First-principles data

According to r2SCAN, IrSnBi (F-43m) has an electrons per atom (filled shells, Ir 5d) of 8.2, a band centre from the Fermi level (filled shells, Ir 5d) of -2.81 eV, an electrons per atom (filled shells, Sn 5s) of 1.5, a band centre from the Fermi level (filled shells, Sn 5s) of -7.60 eV, an electrons per atom (filled shells, Sn 5p) of 2.5 and a band centre from the Fermi level (filled shells, Sn 5p) of -3.72 eV. At the r2SCAN level, tetragonal HfSnZn2 (#123) shows a states at the Fermi level per eV per atom of its element (Hf 5d) of 0.65, a states at the Fermi level per eV per atom of its element (Zn 3d) of 0.011, a states at the Fermi level per eV per atom of its element (Sn 5s) of 0.034 and a states at the Fermi level per eV per atom of its element (Sn 5p) of 0.22. At the HSE06 level, monoclinic CuF8K2Rb (#10) shows a calculated band gap of 2.25 eV. At the r2SCAN+rVV10 level, monoclinic BaGeTe3 (#12) shows a nearest neighbours (Ge–Te) of 2.55 Å and a nearest neighbours (Ba–Te) of 3.55 Å. According to r2SCAN, tetragonal FeRh4TiZn2 (#123) has a plasma frequency of 3.20 eV, a rms Fermi velocity of 5.59 ×10⁵ m/s, a resistivity times mean free path of 28.1 ×10⁻¹⁶ Ω m², a lowest plasma frequency of 2.86 eV, a highest plasma frequency of 3.36 eV and a resistivity times mean free path along best axis of 25.7 ×10⁻¹⁶ Ω m². According to r2SCAN+rVV10, PuO2(O2)·4H2O (C2/c) has a nearest neighbours (O–H) of 0.97 Å, a nearest neighbours (O–O) of 1.43 Å and a nearest neighbours (Pu–O) of 1.77 Å. At the r2SCAN+U level, rhombohedral CaFe2O24P6Sb2 (#148) shows a field gradient Vzz (Sb) of 0.78 ×10²¹ V/m², a field gradient's asymmetry (Sb) of 0.00, a quadrupole coupling size (Sb) of 10.2 MHz, a highest NQR line (Sb) of 3.06 MHz, a field gradient Vzz (P) of -3.40 ×10²¹ V/m² and a field gradient's asymmetry (P) of 0.76. At the r2SCAN level, Nb5Ga13 (Cmmm) shows a reflectance (450 nm) of 51 %, a reflectance (550 nm) of 48 %, a reflectance (633 nm) of 50 % and a reflectance (650 nm) of 50 %. According to HSE06, tetragonal O11Pb9Ti (#75) has a calculated band gap of 2.41 eV. According to r2SCAN+rVV10, triclinic C14H32B2MnO18 (#2) has an electrons per atom (filled shells, Mn 3d) of 5.2, a band centre from the valence band top (filled shells, Mn 3d) of -1.56 eV, an electrons per atom (filled shells, H 1s) of 0.4, a band centre from the valence band top (filled shells, H 1s) of -8.24 eV, an electrons per atom (filled shells, B 2p) of 1.2 and a band centre from the valence band top (filled shells, B 2p) of -6.26 eV. At the r2SCAN level, cubic Au6SiSr2 (#225) shows a permittivity at 633 nm (ε1) of -0.78 and a permittivity at 633 nm (ε2) of 15. At the r2SCAN level, tetragonal HfPd9Zr2 (#123) shows an electrons per atom (filled shells, Hf 5d) of 2.7, a band centre from the Fermi level (filled shells, Hf 5d) of -4.34 eV, an electrons per atom (filled shells, Zr 4d) of 2.8, a band centre from the Fermi level (filled shells, Zr 4d) of -4.20 eV, an electrons per atom (filled shells, Pd 4d) of 9.2 and a band centre from the Fermi level (filled shells, Pd 4d) of -4.33 eV. According to r2SCAN, tetragonal BaGe2NiPd (#119) has an electrons per atom (filled shells, Ba 5p) of 6.0, a band centre from the Fermi level (filled shells, Ba 5p) of -13.70 eV, an electrons per atom (filled shells, Ni 3d) of 8.9, a band centre from the Fermi level (filled shells, Ni 3d) of -1.87 eV, an electrons per atom (filled shells, Pd 4d) of 9.3 and a band centre from the Fermi level (filled shells, Pd 4d) of -3.85 eV. At the r2SCAN level, Sc2Mo4Al3C3 (Cmcm) shows a volume of 14.2 Å³ per atom. According to r2SCAN, tetragonal Au4Ba2CaSn3 (#115) has an interband ε2 (3 eV) of 10 and an interband ε2 (5 eV) of 5.6. At the r2SCAN level, tetragonal cobalt mercury selenocyanate (#82) shows a mean electron mass of 7.00 electron masses. At the HSE06 level, Sc2IO6 (P42/mnm) shows a calculated band gap of 0.00 eV. At the r2SCAN+U level, mozartite CaHMnO5Si shows a site moments (Mn) of 3.30 μB. According to r2SCAN, rhombohedral AgBaCaPd (#160) has a field gradient Vzz (Ag) of 2.79 ×10²¹ V/m² and a field gradient's asymmetry (Ag) of 0.00. At the r2SCAN level, triclinic As2Ba3O6 (#2) shows a distance to the next valence band of 0.06 eV. According to r2SCAN shifted to the HSE06 gap, tetragonal Cl2F4K2Sn (#139) has a refractive index at 589 nm (across c) of 1.46 and a refractive index at 589 nm (along c) of 1.54. According to r2SCAN+rVV10, orthorhombic As2Ca2Mg (#36) has a mean Bader charge (Ca) of 1.42 e, a mean Bader charge (Mg) of 1.56 e and a mean Bader charge (As) of -2.20 e. According to r2SCAN+rVV10 shifted to the HSE06 gap, rhombohedral Cl6Na2RbSb (#146) has an onset of direct absorption at 1 per μm of 4.55 eV, a calculated onset above band gap of 0.06 eV, an onset of direct absorption at 10 per μm of 4.62 eV, a direct absorption at 589 nm of 0.00 per μm and an efficiency of an ideal solar cell 0.5 μm thick by direct absorption of 0.0 %. According to r2SCAN+rVV10, rhombohedral Ba4HfS6 (#167) has a nearest neighbours (Hf–S) of 2.57 Å and a nearest neighbours (Ba–S) of 3.08 Å. According to r2SCAN+rVV10, rhombohedral Cl6CsTl2Tm (#146) has a distance to the next valence band of 0.17 eV. According to r2SCAN, tetragonal Ir4La2Sb3Zn (#115) has a volume of 20.9 Å³ per atom. At the r2SCAN level, monoclinic At2HgO6 (#4) shows a mean Bader charge (Hg) of 1.19 e, a mean Bader charge (At) of 2.77 e and a mean Bader charge (O) of -1.12 e. According to r2SCAN, triclinic V2W3 (#2) has a width of hyperbolic range of 0.00 eV and a mean interband ε2 from 800 to 2500 nm of 41. At the r2SCAN level, tetragonal BrCa8P5 (#82) shows a bulk modulus of 48 GPa. At the r2SCAN level, ScRuPtAl (F-43m) shows an energy of formation of -1.03 eV per atom. At the r2SCAN level, hexagonal AlCuLa (#189) (remark: metallic, and in good metals electrons carry most of the heat) shows an electronic thermal conductivity by Wiedemann Franz at 300 K of 6.6 W/(m K), a bulk over shear modulus of 2.50, a longitudinal sound speed of 3.99 km/s, a transverse sound speed of 2.04 km/s, a mean sound speed of 2.28 km/s, a Debye temperature of 245 K and a minimum lattice thermal conductivity of 0.58 W/(m K). According to r2SCAN, orthorhombic ordered Ba0.5Sr0.5In0.5Ga0.5 (#38) has an interband ε2 (3 eV) of 6.8 and an interband ε2 (5 eV) of 4.5.